First-principles data

[GW (G₀W₀@r2SCAN)] MgCdZn2O4 (I-42m): computed widest band gap in the vicinity of the Fermi level = 2.371 eV, computed ε(lowest unoccupied) − ε(highest occupied) = 2.371 eV
[LDA] GaAl7As4Sb4 (R3m), neutral Sb vacancy (site 2 of 4), 48-atom cell: computed ε(lowest unoccupied) − ε(highest occupied) = 0.000 eV
[PET-OMAD-S (machine-learned potential)] CaLaSe2(001) slab (I4_1/amd), 17.8-Å-thick slab: surface energy σ = 0.43 J/m^2
[TASK] GeS2 (P42/nmc), Ta substituting for Ge, 1 in 8 (remark: doubtful): net spin magnetic moment per cell = 0.102 μ_B, maximum spin magnetic moment on a single atom = 0.070 μ_B
[PBEsol] Mg6CuGa2 (P-62m), neutral Mg-site vacancy (VMg) (12-fold site), supercell size: 27 atoms, reference: pure elements: formation enthalpy = 1.02 eV
[r²SCAN] MgPtPd4 (Cmmm), neutral B interstitial, 36-atom cell: DOS near EF (about ±0.4 eV) = 0.780 states/eV per atom
[PBEsol] Nb2WMo (F-43m), neutral Nb-site vacancy (VNb) (next to 4 Nb and 4 W), supercell size: 32 atoms, reference: pure elements: formation enthalpy = 3.63 eV
[r2SCAN+D3(BJ)-ATM] Li2Nb2Se3S(11-20) slab (P3m1), 6.9-Å-thick slab: electron affinity (EA) = 4.09 eV